First-principles data

crystal	space group	system	method	computed band gap [eV]	experimental value
monoclinic SiC	P2$_1$/m	at p = 2.5 GPa	r²SCAN	0.00	SiC (6H, P63mc) at ambient pressure: band gap = 3.03 eV (300 K)
Ti2NbVO8F2	Cm	-	GGA-PBEsol	2.34	-